Simulation summary

Task: estimate the PBEsol ΔSCF on r²SCAN+rVV10 geometries result for a C atom (bonded to 3 H and C; one of 3 alike) of intact adsorbed GaEt3 on a-Al2O3 (7.2 OH/nm²) (coverage 0.90 per nm²) (remark: its lab check passed, but had no case like this; one small patch, and a learned potential made the glass; the surface is metastable, as it has a lower form).
Answer: C 1s XPS peak position on a binding-energy scale zeroed at the adsorbate-free surface's vacuum level and calibrated with one measured line 289.22 eV

Q: What does RPBE//rev-vdW-DF2 give for formation of cyclo[CCCHCHCHCH]* and H* from cyclo[CCHCHCHCHCH]* on the Mo(110) facet?
A: The activation energy from the adsorbed reactant is 0.90 eV.

Q: What does r2SCAN give for Fe on Si's site in α-quartz SiO2 (P3221) (in its lowest form at each charge) (remark: the supercell may bias an open shell's anisotropy; not checked against measurements)?
A: The linear strain dependence of the formation energy under in-plane biaxial tension on (001), defect charge +1, Fermi level pinned at the valence band edge is 20 meV/%, the minimum ∂E_form/∂ε over orientations, uniaxial tension along [100] with lateral relaxation, charge state +1, Fermi level at E_v is 7 meV/% and the strain coefficient of the formation energy (tension positive) for uniaxial loading along [100] with free lateral relaxation, most positive over orientations, charge +1, Fermi level at E_V is 11 meV/%.

Task: estimate the PBEsol result for Cr on Al's site in Al (Fm-3m) (remark: this method missed its lab check).
Answer: isotropic elastic dipole (positive for lattice expansion) -4.5 eV

Q: What does r²SCAN-D4//ωB97X-D3(BJ) give for the gas-phase dissociative electron attachment e⁻ + SiCl3(OtBu) → SiCl3 + OtBu⁻ (remark: not checked against measurements)?
A: The thermodynamic energy threshold E_thr at 0 K is 3.04 eV.

Q: What does transition-state theory on HSE06-D3(BJ)//r²SCAN+rVV10 with a CCSD(T) cluster correction give for the etch step (*Ge)(*GeH)(*Si)Si(OH) + HCl(g) → (*Ge)(*GeH)(*Si)SiCl + H2O(g) (HCl replacing OH) on Si0.5Ge0.5(100), with OH on each dimer's Si and H on its Ge, on alternate sides of the row (at the Si that starts bonded to O at 1.66, Si at 2.36, Ge at 2.40 and Ge at 2.47 Å, whose 1.66 Å bond breaks, 1.22 nm² cell) (remark: r2SCAN+rVV10 missed its lab check on barriers; one random arrangement of the alloy)?
A: The log10 of the reaction rate per free site in s⁻¹ from the gas phase at 1 Torr and 25 °C is -9.0, the log10 of the reaction rate per free site in s⁻¹ from the gas phase at 1 Torr and 250 °C is -4.3, the log10 of the reaction rate per free site in s⁻¹ from the gas phase at 1 Torr and 600 °C is -1.7, the log10 of the forward rate constant (s⁻¹) at 25 °C, starting from the adsorbed reactant is -5.2, the log10 of the forward rate constant (s⁻¹) at 250 °C, starting from the adsorbed reactant is 2.2 and the log10 of the forward rate constant (s⁻¹) at 600 °C, starting from the adsorbed reactant is 6.1.

Task: estimate the scalar-relativistic MP2 result for a free pair of neutral selenium and iridium atoms (lowest electronic state found, relative to the separate atoms) (remark: not checked against measurements; lacks spin-orbit coupling, which matters here).
Answer: pair interaction energy at an interatomic distance of 1.1 Å 127.8 eV, pair interaction energy at an interatomic distance of 1.2 Å 78.02 eV, pair interaction energy at an interatomic distance of 1.3 Å 46.68 eV, pair interaction energy at an interatomic distance of 1.4 Å 26.90 eV, pair interaction energy at an interatomic distance of 1.5 Å 14.36 eV and pair interaction energy at an interatomic distance of 1.6 Å 6.466 eV

Task: estimate the LAK on r²SCAN geometries result for an O atom (bonded to 2 In and 1 Zn; 3.18 Å from the defect) at interstitial H (charge -1; as H on metal; nearest metals Zn at 1.7 Å, Zn at 1.7 Å, In at 3.0 Å, In at 3.2 Å and Ga at 3.3 Å) in amorphous In-Ga-Zn oxide (In:Ga:Zn = 3:1:2) (remark: such values missed their lab check; a learned potential made the glass; the structure isn't a minimum in HSE06; usually not the lowest form at this charge; includes a lasting rearrangement of the glass).
Answer: C_Q(¹⁷O) 3.65 MHz